Simulation summary

r2SCAN predicts that RbGa3 (I-4m2) (at 600 K) has a phononic part of the thermal conductivity of 0.83 W m-1 K-1, a lattice thermal conductivity κl in the absence of isotopic disorder of 0.83 W m-1 K-1, a phonon thermal conductivity κph in grains of size 100 nm of 0.71 W m-1 K-1, a thermal diffusivity due to phonons of 0.50 mm²/s, a constant-volume heat capacity of 1.66 MJ/(m³ K) and a heat-capacity-weighted mean anharmonic linewidth relative to frequency (%) of 4.9.
r2SCAN predicts that B19 VPt (at 600 K) (remark: metallic, and in good metals electrons carry most of the heat; by r2SCAN, their part is 27 W/(m K) at 300 K; the lattice part leaves out scattering by electrons, so may be too high) has a phononic part of the thermal conductivity of 7.8 W m-1 K-1, a lattice thermal conductivity κl in the absence of isotopic disorder of 7.8 W m-1 K-1, a phonon thermal conductivity κph in grains of size 100 nm of 5.7 W m-1 K-1, a thermal diffusivity due to phonons of 2.7 mm²/s, a constant-volume heat capacity of 2.84 MJ/(m³ K) and a heat-capacity-weighted mean anharmonic linewidth relative to frequency (%) of 1.4.
r2SCAN gives BaAlGeF (P4/nmm) (at 600 K) a phononic part of the thermal conductivity for heat flow along the crystallographic a axis of 3.5 W m-1 K-1, a κL,b of 3.5 W m-1 K-1 and a lattice part of the thermal conductivity along c of 1.4 W m-1 K-1.
r2SCAN gives CoMn2S4 (C2/m) (at 300 K) (remark: metallic, and in good metals electrons carry most of the heat; the lattice part leaves out scattering by electrons, so may be too high) a phononic part of the thermal conductivity of 1.6 W m-1 K-1, a lattice thermal conductivity κl in the absence of isotopic disorder of 1.6 W m-1 K-1, a phonon thermal conductivity κph in grains of size 100 nm of 1.4 W m-1 K-1, a thermal diffusivity due to phonons of 0.67 mm²/s, a constant-volume heat capacity of 2.32 MJ/(m³ K) and a heat-capacity-weighted mean anharmonic linewidth relative to frequency (%) of 6.3.
r2SCAN+U gives SrZnVF6 (P312) (at 300 K) a phononic part of the thermal conductivity for heat flow along the crystallographic a axis of 3.4 W m-1 K-1, a κL,b of 3.4 W m-1 K-1 and a lattice part of the thermal conductivity along c of 3.0 W m-1 K-1.
r2SCAN predicts that Ge2B2O5 (P1) (at 300 K) has a phononic part of the thermal conductivity for heat flow along the crystallographic a axis of 2.4 W m-1 K-1, a κL,b of 1.9 W m-1 K-1 and a lattice part of the thermal conductivity along c of 3.8 W m-1 K-1.
r2SCAN+U predicts that V2MoF8 (C2/m) (at 600 K) has a phononic part of the thermal conductivity for heat flow along the crystallographic a axis of 2.7 W m-1 K-1, a κL,b of 3.6 W m-1 K-1 and a lattice part of the thermal conductivity along c of 2.4 W m-1 K-1.
r2SCAN gives InAlWO6 (P-31c) (at 600 K) a phononic part of the thermal conductivity of 4.1 W m-1 K-1, a lattice thermal conductivity κl in the absence of isotopic disorder of 4.1 W m-1 K-1, a phonon thermal conductivity κph in grains of size 100 nm of 3.2 W m-1 K-1, a thermal diffusivity due to phonons of 1.2 mm²/s, a constant-volume heat capacity of 3.43 MJ/(m³ K) and a heat-capacity-weighted mean anharmonic linewidth relative to frequency (%) of 3.9.
r2SCAN+rVV10 predicts that Ba2Hf3S8 (C2/m) (at 300 K) has a phononic part of the thermal conductivity of 2.9 W m-1 K-1, a lattice thermal conductivity κl in the absence of isotopic disorder of 2.9 W m-1 K-1, a phonon thermal conductivity κph in grains of size 100 nm of 1.8 W m-1 K-1, a thermal diffusivity due to phonons of 2.1 mm²/s, a constant-volume heat capacity of 1.42 MJ/(m³ K) and a heat-capacity-weighted mean anharmonic linewidth relative to frequency (%) of 2.2.
r2SCAN+rVV10 predicts that SrGa2Se4 (Cccm) (at 600 K) has a phononic part of the thermal conductivity for heat flow along the crystallographic a axis of 2.1 W m-1 K-1, a κL,b of 1.0 W m-1 K-1 and a lattice part of the thermal conductivity along c of 1.0 W m-1 K-1.
r2SCAN+rVV10 gives KPrTe2 (R-3m) (at 300 K) a phononic part of the thermal conductivity of 2.9 W m-1 K-1, a lattice thermal conductivity κl in the absence of isotopic disorder of 2.9 W m-1 K-1, a phonon thermal conductivity κph in grains of size 100 nm of 2.3 W m-1 K-1, a thermal diffusivity due to phonons of 2.7 mm²/s, a constant-volume heat capacity of 1.08 MJ/(m³ K) and a heat-capacity-weighted mean anharmonic linewidth relative to frequency (%) of 1.4.
r2SCAN predicts that Gd4Si3S12 (R3c) (at 600 K) has a phononic part of the thermal conductivity for heat flow along the crystallographic a axis of 0.38 W m-1 K-1, a κL,b of 0.38 W m-1 K-1 and a lattice part of the thermal conductivity along c of 0.54 W m-1 K-1.
r2SCAN predicts that SrGaS3 (P-1) (at 600 K) has a phononic part of the thermal conductivity of 1.1 W m-1 K-1, a lattice thermal conductivity κl in the absence of isotopic disorder of 1.1 W m-1 K-1, a phonon thermal conductivity κph in grains of size 100 nm of 0.89 W m-1 K-1, a thermal diffusivity due to phonons of 0.64 mm²/s, a constant-volume heat capacity of 1.68 MJ/(m³ K) and a heat-capacity-weighted mean anharmonic linewidth relative to frequency (%) of 6.6.
r2SCAN predicts that Ca2LaRuO6 (P-1) (at 300 K) has a phononic part of the thermal conductivity of 2.7 W m-1 K-1, a lattice thermal conductivity κl in the absence of isotopic disorder of 2.7 W m-1 K-1, a phonon thermal conductivity κph in grains of size 100 nm of 2.0 W m-1 K-1, a thermal diffusivity due to phonons of 1.1 mm²/s, a constant-volume heat capacity of 2.51 MJ/(m³ K) and a heat-capacity-weighted mean anharmonic linewidth relative to frequency (%) of 3.2.
r2SCAN+U gives CoU2O6 (P321) (at 300 K) a phononic part of the thermal conductivity of 5.0 W m-1 K-1, a lattice thermal conductivity κl in the absence of isotopic disorder of 5.0 W m-1 K-1, a phonon thermal conductivity κph in grains of size 100 nm of 3.3 W m-1 K-1, a thermal diffusivity due to phonons of 2.0 mm²/s, a constant-volume heat capacity of 2.55 MJ/(m³ K) and a heat-capacity-weighted mean anharmonic linewidth relative to frequency (%) of 2.2.
r2SCAN predicts that La2CuTiS5 (Cmc21) (at 300 K) has a phononic part of the thermal conductivity of 2.9 W m-1 K-1, a lattice thermal conductivity κl in the absence of isotopic disorder of 3.0 W m-1 K-1, a phonon thermal conductivity κph in grains of size 100 nm of 1.9 W m-1 K-1, a thermal diffusivity due to phonons of 1.6 mm²/s, a constant-volume heat capacity of 1.85 MJ/(m³ K) and a heat-capacity-weighted mean anharmonic linewidth relative to frequency (%) of 2.0.